Calculated properties

Ti3MoIr (space group Cmcm), (001) surface, 8.8 Å film / PET-OMat-S (machine-learned potential) / surface energy γ 2.13 J/m^2
HgZn2Te3 (space group P3m1), (11-20)-oriented surface, t_film = 4.4 Å / PET-OMat-S (machine-learned potential) / surface energy γ 0.13 J/m^2
Cs5CuBi2 (space group R-3m), (11-20)-oriented surface, t_film = 9.7 Å / MACE-MPA-0 (machine-learned potential) / surface energy γ 0.17 J/m^2
Mg6PtGa2 (space group P-62m), (10-10)-oriented surface, t_film = 20.1 Å / DFT (LDA) (remark: doubtful: it includes the strain energy of another functional's geometry) / surface energy γ 0.95 J/m^2
Mg2NF (space group I41/amd), (110) surface, 7.4 Å film / DFT-r2SCAN / surface energy γ 2.38 J/m^2
SrNiGe2 (space group Cmcm), (001) surface, 6.3 Å film / DFT-PBEsol / surface energy γ 1.07 J/m^2
MoRu3Si2 (space group P4/mmm), (101)-oriented surface, t_film = 11.0 Å / DFT (LDA) (remark: doubtful: it includes the strain energy of another functional's geometry) / surface energy γ 3.08 J/m^2
η-Mn3N2, (101)-oriented surface, t_film = 8.2 Å / DFT-r2SCAN (remark: not the ground state) / surface energy γ 1.77 J/m^2
La4YGa5 (space group P4/mmm), (101)-oriented surface, t_film = 14.4 Å / DFT-PBEsol / surface energy γ 1.21 J/m^2
Pb4O2SBr2 (space group C2/m), (010)-oriented surface, t_film = 8.1 Å / mBEEF (remark: doubtful: it includes the strain energy of another functional's geometry) / surface energy γ 0.29 J/m^2
PbSnTe2 (space group R3m), (11-20)-oriented surface, t_film = 6.6 Å / DFT-HSE06 / surface energy γ 0.25 J/m^2
MoPd2 (space group Cmcm), (100)-oriented surface, t_film = 8.2 Å / DFT (LDA) (remark: doubtful: it includes the strain energy of another functional's geometry) / surface energy γ 2.89 J/m^2
Ag3Cu4 (space group R-3m), (11-20)-oriented surface, t_film = 4.1 Å / DFT-r2SCAN / surface energy γ 1.28 J/m^2
CaLa2Cu3 (space group P4/mmm), (110)-oriented surface, t_film = 10.0 Å / DFT-r2SCAN / surface energy γ 0.76 J/m^2
MgPd2As (space group Pnma), (001)-oriented surface, t_film = 8.4 Å / PET-MAD-S 1.6 (machine-learned potential) / surface energy γ 1.01 J/m^2
BaMgGaSn2 (space group I-4m2), (100) surface, 4.7 Å film / DFT-r2SCAN / surface energy γ 0.64 J/m^2
TiMo2Ga2 (space group P4/mbm), (100)-oriented surface, t_film = 16.7 Å / DFT-PBEsol / surface energy γ 2.80 J/m^2
Fe2CoPd3 (space group P4/mmm), (110)-oriented surface, t_film = 3.7 Å / BLYP+SOC (remark: doubtful: it includes the strain energy of another functional's geometry) / surface energy γ 1.16 J/m^2
PdCo3SiGe3 (space group Cm), (010) surface, 3.6 Å film / DFT-r2SCAN / surface energy γ 1.39 J/m^2
Ta3Ru2Al (space group P4/mmm), (110)-oriented surface, t_film = 4.2 Å / SevenNet-l3i5 (machine-learned potential) / surface energy γ 1.79 J/m^2
CaLa2Te3 (space group P-3m1), (10-10)-oriented surface, t_film = 7.8 Å / DFT-PBEsol / surface energy γ 1.06 J/m^2
LiYF4 (space group I41/a), (001) surface, 13.3 Å film / r²SCAN+SOC / surface energy γ 0.83 J/m^2
CaPt2AlGe (space group P4/nmm), (100)-oriented surface, t_film = 8.2 Å / MACE-MPA-0 (machine-learned potential) / surface energy γ 0.96 J/m^2
Pt2GeBi (space group Pbcm), (010)-oriented surface, t_film = 7.3 Å / DFT-HSE06 (remark: doubtful: it includes the strain energy of another functional's geometry) / surface energy γ 0.74 J/m^2
Ru2Si (space group C2/m), (001)-oriented surface, t_film = 21.7 Å / PET-OMAD-S (machine-learned potential) / surface energy γ 2.55 J/m^2
RbLi2F3 (space group I4/mmm), (100) surface, 9.6 Å film / r²SCAN+D3(BJ)-ATM / surface energy γ 0.59 J/m^2
WMoRu6 (space group P-3m1), (10-10)-oriented surface, t_film = 9.4 Å / PET-OMAD-S (machine-learned potential) / surface energy γ 3.07 J/m^2
CdZn2S2Se (space group P63mc), (10-10) surface, 3.4 Å film / DFT-PBEsol / surface energy γ 0.31 J/m^2
MoFe2B4 (space group Immm), (001) surface, 6.3 Å film / DFT-PBEsol / surface energy γ 2.77 J/m^2
CaNiCN (space group P4/nmm), (100)-oriented surface, t_film = 8.6 Å / r²SCAN+rVV10 / surface energy γ 1.76 J/m^2
CaSnO3 (space group R-3), (10-11) surface, 4.5 Å film / DFT (LDA) (remark: doubtful: it includes the strain energy of another functional's geometry) / surface energy γ 1.13 J/m^2
V2WMo2 (space group R-3m), (0001)-oriented surface, t_film = 17.7 Å / MACE-MPA-0 (machine-learned potential) / surface energy γ 3.36 J/m^2